At the PBEsol level, Pb at the Sb position (site 1 of 3) in a sheet of BiSb3Te6 (1 out of 6) (remark: doubtful) shows a work function of 5.07 eV. At the r²SCAN level, a neutral vacant S site (site 4 of 6) in MgZn5S6 [No. 8] (pure-element reservoirs, 36-atom supercell) shows a formation energy of 4.18 eV.